In the lab, undoped Cu2CdSnS4 (tetragonal, I-42m) shows a band gap of 1.38 eV. DFT-HSE06 gives substitutional Ge on the Cd site (Ge_Cd) in stannite Cu2CdSnS4 (1 in 4) a calculated largest energy gap near the Fermi level of 0.793 eV and a calculated electronic gap between occupied and empty levels of 0.793 eV.
HISS gives a slab model of the (100) surface of TiPd2Sn (about 8 Å thick ({110} on the underlying tetragonal axes)) a WF of 4.41 eV.
SevenNet-l3i5 (machine-learned potential) predicts that the (10-10) face of Ta2Fe3Ga (No. 194) (12.5 Å film) has a surface energy per unit area of 2.22 J m-2.
PET-OMAD-S (machine-learned potential) gives a neutral Li interstitial defect (Li_i) in Ta2O5 (No. 65) (28-atom cell, from the pure elements) a formation enthalpy of -2.11 eV.
DFT-r2SCAN predicts that the (010) surface of Mg2Zn2Se3Te (Cm) (10.4 Å film) has an ionization potential (IP) of 6.04 eV.
DFT-HSE06 gives Mg3CdZnS3Se2 (Cm) an average volume per atom of 24.0 A^3/atom.
DFT-PBEsol predicts that a neutral vacant C site (Va_C) in cubic Ti2C (24-atom cell) has a density of states within about 0.4 eV of the Fermi energy of 0.727 states/eV per atom.
PET-OMAD-S+D3(BJ) (machine-learned potential) predicts that a 2D form of In3Ga3SeTe5 (No. 8) (1 layer) has a formation energy from the elements of -0.14 eV/atom.